Computed values

WMoCSi [Pmm2] was studied in DFT-LDA, where its average DOS within approximately ±0.2 eV of the Fermi level equals 0.457 states/eV per atom and its average Fermi velocity equals 4.062 10⁵ m/s.
Cl2 Ge1 Sb2 Si1 [Pmm2, orthorhombic] was studied in r2SCAN+rVV10, where its average DOS within approximately ±0.2 eV of the Fermi level equals 0.351 states/eV per atom.
Within MS2, BiRuFe2O6 [R3] is found to have an average DOS within approximately ±0.2 eV of the Fermi level of 0.765 states/eV per atom, a spin polarization near E_F of -11.57 % and a maximum local spin moment of 2.408 μB.
cesium lanthanum aluminum germanide (CsLaAl2Ge2) [Pmm2, orthorhombic] was studied in GGA-PBE, where its average DOS within approximately ±0.2 eV of the Fermi level equals 0.608 states/eV per atom.